Computed values

Fr2LiLuCl6 (Fm-3m); r2SCAN+rVV10; energy separation ΔE to the next valence band: 0.00 eV
TlAlSn2F8 (P-1); DFT-r2SCAN; Sn 5s orbital occupancy per atom: 1.7; occupied Sn 5s band center relative to the valence band maximum: -3.30 eV; Sn 5p orbital occupancy per atom: 0.9; occupied Sn 5p band center relative to the valence band maximum: -3.57 eV; F 2p orbital occupancy per atom: 5.6; occupied F 2p band center relative to the valence band maximum: -4.17 eV